PBEsol run on MnCoPtNi (Pmmm) finished: DOS near EF (about ±0.2 eV) = 1.129 states/eV per atom, spin polarization around the Fermi energy = 32.68 %, largest atomic spin magnetic moment = 2.865 μ_B
HSE06@PBE run on Ge2PBr, sheet, +2.4% uniaxial strain along a shortest lattice vector finished: electron affinity (EA) = 4.4 eV
PBEsol run on cubic Rb2RuHgF6 (rubidium ruthenium mercury fluoride) (Fm-3m) finished: largest atomic spin magnetic moment = 1.552 μ_B
LAK run on tetragonal Sr2CuO2Br2 (I4/mmm), uniaxial strain ∥ [001]: +2.25% finished: DOS near EF (about ±0.2 eV) = 0.118 states/eV per atom